Simulation summary

* 4H-SiC (space group #186), P63mc starting geometry: PET-MAD-S 1.6 (machine-learned potential) energy relative to the P3m1 structure 1.84 meV/atom